At the r²SCAN level, CuLaP2S6 monolayer, CuInP2S6 structure type (relaxed from a polar start, dipole pointing down) (remark: the same calculation in r2SCAN+rVV10 missed its lab check; another form is lower than the polar one) shows a height of the mobile cation above the layer's middle of 1.332 Å.